DFT results

crystal	symmetry	case	method	remark	energy of the overall reaction per atom removed [eV]
CuCl2 (001)	-	reaction Cu* + 2 Cl* + H2O(g) → Cu vacancy + CuCl(OH)(g) + HCl(g) at a top Cu atom (originally bonded to 4 Cl), cell area 1.67 nm²	r2SCAN+rVV10	this method missed its lab check on which materials etch; a lower magnetic state may exist	4.32
CoF2 (bulk)	P42/mnm	etch reaction CoF2(s) + CH4(g) → CoF(CH3)(g) + HF(g)	RPBE//r2SCAN+rVV10	only r2SCAN+rVV10 has a lab check's verdict; its electronic state is in doubt	2.87
HfF4 (-111)	-	reaction Hf* + 4 F* + 2 Ga(NMe2)3(g) → Hf vacancy + HfF2(NMe2)2(g) + 2 GaF(NMe2)2(g) at a top Hf atom (originally bonded to 6 F), cell area 1.78 nm²	rev-vdW-DF2//r2SCAN+rVV10	r2SCAN+rVV10 missed its lab check on which materials etch	3.13
LaF3 (bulk)	P-3c1	etch reaction LaF3(s) + 3 Hdmae(g) → La(dmae)3(g) + 3 HF(g) (dmae = 2-dimethylaminoethoxide)	r2SCAN+rVV10	-	5.14
CdF2 (111)	-	reaction Cd* + 2 F* + 2 SiH4(g) → Cd vacancy + CdH2(g) + 2 SiH3F(g) at a top Cd atom (originally bonded to 7 F), cell area 1.50 nm²	RPBE//r2SCAN+rVV10	r2SCAN+rVV10 missed its lab check on which materials etch	0.85
exposed (100) plane of delta-phase ZnCl2	-	reaction Zn* + 2 Cl* + 2 SMe2(g) → Zn vacancy + ZnCl2(SMe2)2(g) at a top Zn atom (originally bonded to 4 Cl), cell area 1.82 nm²	r2SCAN+rVV10	not checked against measurements	0.79
pristine monoclinic ZrO2(-111)	-	reaction Zr* + 4 CF3COOH(g) → Zr vacancy holding 4 H + Zr(CF3COO)4(g) at a top Zr atom (originally bonded to 6 O), cell area 1.33 nm²	RPBE//r2SCAN+rVV10	r2SCAN+rVV10 missed its lab check on which materials etch	-0.92
MgCl2 (10-14)	-	reaction Mg* + 2 Cl* + SMe2(g) → Mg vacancy + MgCl2(SMe2)(g) at a top Mg atom (originally bonded to 5 Cl), cell area 1.56 nm²	ωB97M-V//r2SCAN+rVV10	not checked against measurements	2.42
SnF4 (001)	-	reaction Sn* + 4 F* + Htfac(g) → Sn vacancy + SnF3(tfac)(g) + HF(g) (tfac = trifluoroacetylacetonate) at a top Sn atom (originally bonded to 6 F), cell area 1.65 nm²	rev-vdW-DF2//r2SCAN+rVV10	r2SCAN+rVV10 missed its lab check on which materials etch	3.09
amorphous ZrF4	-	reaction Zr* + 4 F* + SiI4(g) → Zr vacancy + ZrF3I(g) + SiFI3(g) at a top Zr atom (originally bonded to 6 F), 1.39 nm² cell	rev-vdW-DF2//r2SCAN+rVV10	r2SCAN+rVV10 missed its lab check on which materials etch; one site of one small amorphous model	2.26
SrF2(111)	-	reaction Sr* + 2 F* + en(g) → Sr vacancy + SrF2(en)(g) (en = ethylenediamine) at a top Sr atom (originally bonded to 7 F), 1.29 nm² cell	r2SCAN+rVV10	not checked against measurements	5.35
amorphous HfOF2	-	reaction Hf* + 4 F* + 3 Zn(C2H5)2(g) → Hf vacancy + HfF(C2H5)3(g) + 3 ZnF(C2H5)(g) at a top Hf atom (originally bonded to 6 F), cell area 1.39 nm²	HSE06-D3(BJ)//r2SCAN+rVV10	r2SCAN+rVV10 missed its lab check on which materials etch; one site of one small amorphous model	6.03
CaF2 (bulk)	Fm-3m	etch reaction CaF2(s) + H(Me2amd)(g) → CaF(Me2amd)(g) + HF(g) (Me2amd = N,N'-dimethylacetamidinate)	rev-vdW-DF2//r2SCAN+rVV10	only r2SCAN+rVV10 has a lab check's verdict	4.42
ScF3 (bulk)	Pm-3m	etch reaction ScF3(s) + 2 NMe3(g) → ScF3(NMe3)2(g)	rev-vdW-DF2//r2SCAN+rVV10	only r2SCAN+rVV10 has a lab check's verdict	0.58
defective α-AlF3(01-12) surface with one AlF3 added as an ad-unit	-	reaction Al* + 3 F* + 2 PEt3(g) → AlF3(PEt3)2(g) at the added Al atom (originally bonded to 5 F), cell area 1.92 nm²	ωB97M-V//r2SCAN+rVV10	not checked against measurements	1.04
bulk CrF3	R-3c	etch reaction CrF3(s) + HCl(g) → CrF2Cl(g) + HF(g)	rev-vdW-DF2//r2SCAN+rVV10	only r2SCAN+rVV10 has a lab check's verdict	2.54
chlorinated (-111)-oriented slab of monoclinic HfO2 with 9.2 × 10¹⁴ chlorine atoms per cm²	-	reaction Hf* + 4 Cl* + 3 Hdmae(g) → Hf vacancy + HfCl(dmae)3(g) + 3 HCl(g) (dmae = 2-dimethylaminoethoxide) at a top Hf atom (originally bonded to 4 O and 3 Cl), cell area 1.31 nm²	HSE06-D3(BJ)//r2SCAN+rVV10	r2SCAN+rVV10 missed its lab check on which materials etch; includes the strain of a crowded layer; may include a rearrangement of the surface	1.57
MgF2 (bulk)	P42/mnm	etch reaction MgF2(s) + 2 H2O(g) → Mg(OH)2(g) + 2 HF(g)	RPBE//r2SCAN+rVV10	only r2SCAN+rVV10 has a lab check's verdict	4.45
fluorinated rutile SnO2(110), with 9.3 F per nm²	-	reaction Sn* + 4 F* + 2 HBr(g) → Sn vacancy + SnF2Br2(g) + 2 HF(g) at a top Sn atom (originally bonded to 5 O and 1 F), 1.29 nm² cell	r2SCAN+rVV10	this method missed its lab check on which materials etch; sensitive to the slab's thickness	4.79
NiF2 (110)	-	reaction Ni* + 2 F* + 2 HBr(g) → Ni vacancy + NiBr2(g) + 2 HF(g) at a top Ni atom (originally bonded to 5 F), cell area 1.20 nm²	RPBE//r2SCAN+rVV10	r2SCAN+rVV10 missed its lab check on which materials etch	1.26
α-PdCl2(110) surface	-	reaction Pd* + 2 Cl* + THF(g) → Pd vacancy + PdCl2(THF)(g) at a top Pd atom (originally bonded to 4 Cl), cell area 1.55 nm²	rev-vdW-DF2//r2SCAN+rVV10	not checked against measurements	3.44
FeCl2 (bulk)	C2/m	etch reaction FeCl2(s) + 2 CH3CN(g) → FeCl2(CH3CN)2(g)	r2SCAN+rVV10	-	0.21
HfF4 (100)	-	reaction Hf* + 4 F* + N2H4(g) → Hf vacancy + HfF4(N2H4)(g) at a top Hf atom (originally bonded to 6 F), cell area 1.52 nm²	r2SCAN+rVV10	not checked against measurements	2.48
(10-14) CoCl2 with one additional CoCl2 unit	-	reaction Co* + 2 Cl* + 2 NMe3(g) → CoCl2(NMe3)2(g) at the added Co atom (originally bonded to 4 Cl), cell area 1.49 nm²	rev-vdW-DF2//r2SCAN+rVV10	not checked against measurements	-1.13
InF3 (01-12)	-	reaction In* + 3 F* + 3 CF3COOH(g) → In vacancy + In(CF3COO)3(g) + 3 HF(g) at a top In atom (originally bonded to 6 F), cell area 1.17 nm²	r2SCAN+rVV10	this method missed its lab check on which materials etch	3.68
pristine anatase TiO2(101)	-	reaction Ti* + 4 Htfac(g) → Ti vacancy holding 4 H + Ti(tfac)4(g) (tfac = trifluoroacetylacetonate) at a top Ti atom (originally bonded to 5 O), cell area 1.55 nm²	RPBE//r2SCAN+rVV10	r2SCAN+rVV10 missed its lab check on which materials etch	0.79
β-PbF2(111)	-	reaction Pb* + 2 F* + 2 CH3OH(g) → Pb vacancy + Pb(OCH3)2(g) + 2 HF(g) at a top Pb atom (originally bonded to 7 F), 1.35 nm² cell	RPBE//r2SCAN+rVV10	r2SCAN+rVV10 missed its lab check on which materials etch; may include a rearrangement of the surface; the vacancy's form may be peculiar to r2SCAN+rVV10	4.04
bulk GaF3	R-3c	etch reaction GaF3(s) + 3 C2H6(g) → Ga(C2H5)3(g) + 3 HF(g)	rev-vdW-DF2//r2SCAN+rVV10	only r2SCAN+rVV10 has a lab check's verdict	5.20
Co(0001) with an adatom	-	reaction Co* + Hhfac(g) → Co(hfac)(g) + 0.5 H2(g) at the added Co atom (originally bonded to 3 Co), 1.31 nm² cell	r2SCAN+rVV10	not checked against measurements	1.71
BaF2 (111)	-	reaction Ba* + 2 F* + SiCl4(g) → Ba vacancy + BaFCl(g) + SiFCl3(g) at a top Ba atom (originally bonded to 7 F), cell area 1.48 nm²	r2SCAN+rVV10	this method missed its lab check on which materials etch	5.16
α-Al2O3(0001) slab with a fluorinated surface holding 10.2 F per nm²	-	reaction Al* + 3 F* + 3 Hacnac(g) → Al vacancy + Al(acnac)3(g) + 3 HF(g) (acnac = 4-iminopent-2-en-2-olate) at a top Al atom (originally bonded to 3 F and 3 O), after surface restructuring, in a cell of 1.37 nm²	r2SCAN+rVV10	this method missed its lab check on which materials etch; the surface has many rebuilt forms, and lower ones may exist	4.37
ZnF2 (101)	-	reaction Zn* + 2 F* + 2 CH4(g) → Zn vacancy + Zn(CH3)2(g) + 2 HF(g) at a top Zn atom (originally bonded to 5 F), cell area 1.32 nm²	ωB97M-V//r2SCAN+rVV10	r2SCAN+rVV10 missed its lab check on which materials etch	5.30